{"formula": "LuZnPO", "sg": "R-3m, rhombohedral", "case": "in the unit cell of LaZnPO", "xc": "r2SCAN", "remark": "doubtful", "mean electronic relative permittivity": 7.930, "long-wavelength refractive index (mean over directions)": 2.816}
{"formula": "Rb2PdF6", "sg": "P-3m1", "case": "on the lattice of K2PdF6", "xc": "HLE16", "mean electronic relative permittivity": 2.419, "long-wavelength refractive index (mean over directions)": 1.555, "birefringence (extraordinary less ordinary index)": -0.050}
{"formula": "CsNa4CuO2Se", "sg": "P4/mmm", "xc": "PBEsol+U", "remark": "doubtful", "mean electronic relative permittivity": 3.876, "long-wavelength refractive index (mean over directions)": 1.969}
{"formula": "thallium(I) astatide (TlAt)", "sg": "Fm-3m, cubic", "xc": "r2SCAN", "mean electronic relative permittivity": 6.379, "long-wavelength refractive index (mean over directions)": 2.526, "birefringence (extraordinary less ordinary index)": 0.000}
{"formula": "LiTaTe2", "sg": "P63/mmc, hexagonal", "xc": "PBEsol", "remark": "doubtful", "mean electronic relative permittivity": 15.41, "long-wavelength refractive index (mean over directions)": 3.926}
{"formula": "boron trisulfide (B2S3)", "sg": "Cmc21, orthorhombic", "xc": "LDA", "mean electronic relative permittivity": 7.272, "long-wavelength refractive index (mean over directions)": 2.697}
{"formula": "BeCu2SiS4", "sg": "I-42m, tetragonal", "xc": "r2SCAN", "mean electronic relative permittivity": 6.590, "long-wavelength refractive index (mean over directions)": 2.567}
{"formula": "Ba3HfZr2O9", "sg": "P-3m1, trigonal", "xc": "r2SCAN+D3(BJ)-ATM", "mean electronic relative permittivity": 4.437, "long-wavelength refractive index (mean over directions)": 2.106, "birefringence (extraordinary less ordinary index)": 0.000}
{"formula": "Hf2ZrTiO8", "sg": "Cmm2, orthorhombic", "xc": "AM05", "mean electronic relative permittivity": 5.522, "long-wavelength refractive index (mean over directions)": 2.350}
{"formula": "BeAgAuSiS4", "sg": "I-4, tetragonal", "xc": "EV93", "mean electronic relative permittivity": 6.618, "long-wavelength refractive index (mean over directions)": 2.572, "birefringence (extraordinary less ordinary index)": -0.093}
{"formula": "Ag2HfWO6", "sg": "R-3, rhombohedral", "xc": "PBEsol", "mean electronic relative permittivity": 7.326, "long-wavelength refractive index (mean over directions)": 2.707, "birefringence (extraordinary less ordinary index)": -0.005}
{"formula": "CaZnMo2O8", "sg": "I-4, tetragonal", "xc": "LDA", "mean electronic relative permittivity": 4.826, "long-wavelength refractive index (mean over directions)": 2.197, "birefringence (extraordinary less ordinary index)": -0.023}
{"formula": "Mg2Si2AsP3", "sg": "C2, monoclinic", "xc": "PBEsol", "remark": "doubtful", "mean electronic relative permittivity": 9.215, "long-wavelength refractive index (mean over directions)": 3.036}
{"formula": "KAgF2", "sg": "P63/mmc", "xc": "PBEsol+D3(BJ)", "mean electronic relative permittivity": 2.761, "long-wavelength refractive index (mean over directions)": 1.661, "birefringence (extraordinary less ordinary index)": -0.041}
{"formula": "FrK4Br5", "sg": "Immm, orthorhombic", "case": "+1.2% uniaxial strain parallel to [010]", "xc": "HLE16", "mean electronic relative permittivity": 2.084, "long-wavelength refractive index (mean over directions)": 1.444}
{"formula": "Na3TaSe4", "sg": "I-42m", "xc": "PBEsol", "mean electronic relative permittivity": 3.877, "long-wavelength refractive index (mean over directions)": 1.969, "birefringence (extraordinary less ordinary index)": -0.018}
{"formula": "Ca2Sc3GaTe8", "sg": "Pm", "xc": "PBEsol", "remark": "doubtful", "mean electronic relative permittivity": 11.09, "long-wavelength refractive index (mean over directions)": 3.330}
{"formula": "Al2NP", "sg": "Pmc21, orthorhombic", "xc": "PBEsol", "remark": "doubtful", "mean electronic relative permittivity": 7.908, "mean lattice thermal conductivity at 300 K [W/(m K)]": 50.70, "mean lattice thermal conductivity at 300 K with a single isotope of each element [W/(m K)]": 50.70, "long-wavelength refractive index (mean over directions)": 2.812}
{"formula": "SbAsN6", "sg": "R3, rhombohedral", "case": "+0.5% uniaxial strain parallel to [11-20]", "xc": "PBEsol", "remark": "doubtful", "mean electronic relative permittivity": 10.63, "long-wavelength refractive index (mean over directions)": 3.260}
{"formula": "CdSnGeZnO4", "sg": "Pm, monoclinic", "case": "shear strain of +3% between the [010] and [001] directions", "xc": "PBEsol", "remark": "doubtful", "mean electronic relative permittivity": 10.64, "long-wavelength refractive index (mean over directions)": 3.262}
{"formula": "BaSrS2O6", "sg": "R-3, rhombohedral", "xc": "r2SCAN", "mean electronic relative permittivity": 2.771, "long-wavelength refractive index (mean over directions)": 1.665, "birefringence (extraordinary less ordinary index)": -0.075}
{"formula": "Sr4SnSi2GeO12", "sg": "P1, triclinic", "xc": "HLE16", "mean electronic relative permittivity": 2.674, "long-wavelength refractive index (mean over directions)": 1.635}
{"formula": "CsRb2InBr3Cl", "sg": "Pm, monoclinic", "case": "biaxially strained by -0.8% in the (001) plane", "xc": "PBEsol", "mean electronic relative permittivity": 3.103, "long-wavelength refractive index (mean over directions)": 1.762}
{"formula": "lithium selenogallate (LiGaSe2)", "sg": "P-4m2, tetragonal", "xc": "PBEsol", "remark": "doubtful", "mean electronic relative permittivity": 6.168, "long-wavelength refractive index (mean over directions)": 2.483}
{"formula": "Na3Li3H4At2", "sg": "C222", "xc": "r2SCAN", "mean electronic relative permittivity": 3.906, "long-wavelength refractive index (mean over directions)": 1.976}
{"formula": "Na2AuPO4", "sg": "I-42m", "xc": "PBEsol", "remark": "doubtful", "mean electronic relative permittivity": 3.801, "long-wavelength refractive index (mean over directions)": 1.950}
{"formula": "BeZn4Se4Te", "sg": "Imm2, orthorhombic", "xc": "PBEsol", "remark": "doubtful", "mean electronic relative permittivity": 7.533, "long-wavelength refractive index (mean over directions)": 2.745}
{"formula": "Sc6YGaO12", "sg": "R-3, rhombohedral", "xc": "r2SCAN+D3(BJ)", "mean electronic relative permittivity": 4.175, "long-wavelength refractive index (mean over directions)": 2.043, "birefringence (extraordinary less ordinary index)": -0.009}
{"formula": "SrCa2Cd3Se6", "sg": "C2, monoclinic", "xc": "r2SCAN", "mean electronic relative permittivity": 6.799, "long-wavelength refractive index (mean over directions)": 2.607}
{"formula": "In2S2Se", "sg": "I41md, tetragonal", "xc": "PBEsol", "mean electronic relative permittivity": 5.214, "long-wavelength refractive index (mean over directions)": 2.283, "birefringence (extraordinary less ordinary index)": -0.074}
{"formula": "BaWSe4", "sg": "I41/amd, tetragonal", "case": "biaxially strained by +1% in the (001) plane", "xc": "PBEsol", "remark": "doubtful", "mean electronic relative permittivity": 5.798, "long-wavelength refractive index (mean over directions)": 2.408}
{"formula": "Ba2ZrPbO6", "sg": "Fm-3m, cubic", "xc": "PBEsol", "mean electronic relative permittivity": 5.216, "long-wavelength refractive index (mean over directions)": 2.284, "birefringence (extraordinary less ordinary index)": 0.000}